At the DFT (PBEsol) level, Ni in Fm-3m, No. 225 ((001)[110] shear loading, all other σij = 0) (remark: past the first instability in PBEsol) shows a d(Ni–Ni) (most elongated Ni–Ni bond, shear strain γ = 17.5%) of 2.658 Å, a d(Ni–Ni) (most elongated Ni–Ni bond, shear strain γ = 21%) of 2.707 Å, a d(Ni–Ni) (most elongated Ni–Ni bond, shear strain γ = 24.5%) of 2.758 Å and a d(Ni–Ni) (most elongated Ni–Ni bond, shear strain γ = 28%) of 2.808 Å.